{"compound": "am-InGaZnO4", "system": "In atom (neighbours O at 2.12, 2.17, 2.21, 2.32 and 2.35 Å; H at 1.87 Å; nearest metal Zn at 3.04 Å; 1.87 Å from the defect) at an O vacancy holding one H (charge 0; as H on metal; the missing O was bonded to 1 In, 1 Ga and 1 Zn; nearest metals In at 1.9 Å, Zn at 2.0 Å, Ga at 2.3 Å, In at 2.8 Å and In at 3.5 Å)", "method": "HSE06 on r2SCAN geometries", "remark": "not checked against measurements; a learned potential made the glass; it may ionize in a larger cell; this method's Ga and In couplings were 30 to 70% too small in two measured radicals; the isotropic part lacks core polarization; this form is never the stable one in HSE06", "isotropic hyperfine parameter a for In-115 [MHz]": 729, "¹¹⁵In hyperfine interaction along the principal axis of weakest coupling [MHz]": 702, "middle eigenvalue of the In-115 hyperfine matrix (ordered by magnitude) [MHz]": 703, "largest-magnitude principal value of the ¹¹⁵In hyperfine tensor [MHz]": 783}